DFT results

According to PBE0-D3(BJ), the gas-phase reaction WO2HF → WO2 + HF (remark: not checked against measurements; the saddle lies below the separated products) has a one-step enthalpy of the transition state relative to the reactants at 298 K of 322.9 kJ mol⁻¹ and an entropy of activation at 298 K and 1 bar (one step) of 9 J/(mol K).

According to CCSD(T)//PBE0-D3(BJ), the gas-phase reaction MoCp(allyl)(CO)2 + NH3 → MoCp(NH2)(CO)2 + propene (remark: not checked against measurements; the barrier from the reactants' complex may be much higher) has an enthalpy of activation, ΔH‡, at T = 298 K for a single step, with separated reactants as the zero of enthalpy of 130.1 kJ mol⁻¹.

According to r2SCAN-D4//PBE0-D3(BJ), the gas-phase reaction GaMe3 + NH3 → GaMe2(NH2) + CH4 (remark: not checked against measurements; the barrier from the reactants' complex may be much higher) has an enthalpy of activation, ΔH‡, at T = 298 K for a single step, with separated reactants as the zero of enthalpy of 51.6 kJ mol⁻¹.

At the ωB97M(2)//PBE0-D3(BJ) level, the gas-phase reaction Cu(Me-amd)2 + H2O → Cu(OH)(Me-amd) + HMe-amd (Me-amd: N,N'-dimethylacetamidinato) (remark: not checked against measurements; the saddle lies below the separated products; the reactants first form a complex; the barrier from the reactants' complex may be much higher) shows an enthalpy of activation, ΔH‡, at T = 298 K for a single step, with separated reactants as the zero of enthalpy of -2.3 kJ mol⁻¹.

According to ωB97M-V//ωB97X-D3(BJ), the gas-phase ligand exchange SnCl4 + Zn(C2H5)2 → Sn(C2H5)Cl3 + Zn(C2H5)Cl (remark: not checked against measurements) has an activation enthalpy ΔH‡ at 298 K for the singlet pathway from isolated reactants of 6.8 kJ mol⁻¹.

According to ωB97M-V//PBE0-D3(BJ), the gas-phase reaction SiH2Br2 + H2O → SiH2Br(OH) + HBr (remark: not checked against measurements; the barrier from the reactants' complex may be much higher) has an enthalpy of activation, ΔH‡, at T = 298 K for a single step, with separated reactants as the zero of enthalpy of 44.9 kJ mol⁻¹, a ΔG‡ (298 K, 1 bar), one step, relative to separated reactants of 89 kJ mol⁻¹, a ΔG‡ (500 K, 1 bar), one step, relative to separated reactants of 119 kJ mol⁻¹ and a ΔG‡ (700 K, 1 bar), one step, relative to separated reactants of 150 kJ mol⁻¹.

At the ωB97M(2)//PBE0-D3(BJ) level, the gas-phase reaction InMe2(dmp) + NH3 → InMe2(NH2) + NMe2Pr (dmp: 3-dimethylaminopropyl) (remark: not checked against measurements; the barrier from the reactants' complex may be much higher) shows an enthalpy of activation, ΔH‡, at T = 298 K for a single step, with separated reactants as the zero of enthalpy of 115.6 kJ mol⁻¹.

According to ωB97M-V//ωB97X-D3(BJ), the gas-phase reaction Hf(CH3O)3Cp + SiH3NHSiH3 → Hf(N(SiH3)2)(CH3O)2Cp + CH3OH (second reactant: a molecular model of an imide bridge; surface modeled: silicon nitride) (remark: not checked against measurements; the saddle lies below the separated products) has an activation enthalpy ΔH‡ at 298 K for the singlet pathway from isolated reactants of 19.2 kJ mol⁻¹.

According to ωB97M(2)//PBE0-D3(BJ), the gas-phase reaction Ir(EtCp)(CO)2 + NH3 → Ir(NH2)(CO)2 + EtCpH (remark: not checked against measurements; the saddle lies below the separated products; the barrier from the reactants' complex may be much higher) has an enthalpy of activation, ΔH‡, at T = 298 K for a single step, with separated reactants as the zero of enthalpy of 128.7 kJ mol⁻¹.

According to ωB97M(2)//PBE0-D3(BJ), the gas-phase reaction Y(OtBu)3 + NH3 → Y(NH2)(OtBu)2 + tBuOH (remark: not checked against measurements; the saddle lies below the separated products; the reactants first form a complex; the barrier from the reactants' complex may be much higher) has an enthalpy of activation, ΔH‡, at T = 298 K for a single step, with separated reactants as the zero of enthalpy of -29.6 kJ mol⁻¹.

At the CCSD(T)//ωB97X-D3(BJ) level, the gas-phase protolysis MoO2Cl2 + HCOOH → MoO2(HCOO)Cl + HCl (remark: the same calculation in ωB97M-V missed its lab check on activation energies; its basis overbinds saddles with such heavy atoms, so the barrier is probably too low) shows an activation enthalpy ΔH‡ at 298 K for the singlet pathway from isolated reactants of 22.8 kJ mol⁻¹.

At the ωB97M(2)//PBE0-D3(BJ) level, the gas-phase reaction Ti(NMe2)4 → TiH(NMe2)3 + MeN=CH2 (remark: not checked against measurements) shows a one-step enthalpy of the transition state relative to the reactants at 298 K of 197.1 kJ mol⁻¹.

At the PBE0-D3(BJ)//ωB97X-D3(BJ) level, the gas-phase reaction Hf(CH3)2Cp2 + SiH(NH2)3 → HfH(CH3)Cp2 + Si(CH3)(NH2)3 (second reactant: a molecular model of a hydride on nitride; surface modeled: silicon nitride) (remark: not checked against measurements) shows an activation enthalpy ΔH‡ at 298 K for the singlet pathway from isolated reactants of 63.4 kJ mol⁻¹.

At the PW6B95-D3(BJ)//ωB97X-D3(BJ) level, the gas-phase reaction MoH2Cp2 + Si(O)(OSiH3)2 → MoH(OSiH(OSiH3)2)Cp2 (second reactant: a molecular model of a silanone, which is an Si=O; surface modeled: silica) (remark: not checked against measurements) shows an activation enthalpy ΔH‡ at 298 K for the singlet pathway from isolated reactants of -42.7 kJ mol⁻¹.

At the PBE0-D3(BJ) level, the gas-phase reaction AsH2(tBu) + NH3 → AsH2(NH2) + isobutane (remark: not checked against measurements; the barrier from the reactants' complex may be much higher) shows an enthalpy of activation, ΔH‡, at T = 298 K for a single step, with separated reactants as the zero of enthalpy of 247.8 kJ mol⁻¹ and an activation entropy at 298 K and 1 bar for a single step, relative to separated reactants of -144 J/(mol K).

According to CCSD(T)//PBE0-D3(BJ), the gas-phase reaction TeH(OSiMe3) → Te + SiMe3(OH) (remark: not checked against measurements; the products need a change of spin) has a one-step enthalpy of the transition state relative to the reactants at 298 K of 163.9 kJ mol⁻¹.

At the CCSD(T)//ωB97X-D3(BJ) level, the gas-phase protolysis InCp + HCOOH → In(HCOO) + CpH (remark: the same calculation in ωB97M-V missed its lab check on activation energies; its basis overbinds saddles with such heavy atoms, so the barrier is probably too low) shows an activation enthalpy ΔH‡ at 298 K for the singlet pathway from isolated reactants of 55.7 kJ mol⁻¹.

According to PBE0-D3(BJ), the gas-phase reaction SbH2(iPr) → SbH + C3H8 (remark: not checked against measurements; the products need a change of spin) has a one-step enthalpy of the transition state relative to the reactants at 298 K of 166.8 kJ mol⁻¹ and an entropy of activation at 298 K and 1 bar (one step) of 3 J/(mol K).

According to PBE0-D3(BJ), the gas-phase reaction W(NEtMe)5 → WH(NEtMe)4 + MeN=CHMe (remark: not checked against measurements) has a one-step enthalpy of the transition state relative to the reactants at 298 K of 119.0 kJ mol⁻¹ and an entropy of activation at 298 K and 1 bar (one step) of -15 J/(mol K).

At the ωB97M-V//ωB97X-D3(BJ) level, the gas-phase protolysis Rh(CH2CHCH2)3 + HN(CH3)2 → Rh(CH2CHCH2)2(N(CH3)2) + CH3CHCH2 (remark: this method missed its lab check on activation energies; the saddle lies below the separated products) shows an activation enthalpy ΔH‡ at 298 K for the singlet pathway from isolated reactants of 78.3 kJ mol⁻¹.

According to ωB97M-V//PBE0-D3(BJ), the gas-phase reaction SbH2(iBu) → SbH + isobutane (remark: not checked against measurements; the products need a change of spin) has a one-step enthalpy of the transition state relative to the reactants at 298 K of 178.4 kJ mol⁻¹, a Gibbs free energy of activation at 298 K and 1 bar (one step) of 178 kJ mol⁻¹, a Gibbs free energy of activation at 500 K and 1 bar (one step) of 179 kJ mol⁻¹ and a Gibbs free energy of activation at 700 K and 1 bar (one step) of 179 kJ mol⁻¹.

According to r2SCAN-D4//ωB97M-V, the gas-phase reaction Ca(OiPr)2 → CaH(OiPr) + Me2CO (remark: not checked against measurements; the saddle lies below the separated products) has a one-step enthalpy of the transition state relative to the reactants at 298 K of 117.7 kJ mol⁻¹.

According to ωB97M(2)//ωB97M-V, the gas-phase reaction TiCp2Me2 + H2 → TiCp2HMe + CH4 (remark: not checked against measurements) has an enthalpy of activation, ΔH‡, at T = 298 K for a single step, with separated reactants as the zero of enthalpy of 85.8 kJ mol⁻¹.

At the PBE0-D3(BJ)//ωB97X-D3(BJ) level, the gas-phase reaction CH3C(O)OH + Si(NH2)(OSiH3)3 → NH3 + Si(OSiH3)3(OC(O)(CH3)) (second reactant: a molecular model of an amino group on oxide; surface modeled: silicon oxynitride) (remark: not checked against measurements) shows an activation enthalpy ΔH‡ at 298 K for the singlet pathway from isolated reactants of -21.6 kJ mol⁻¹.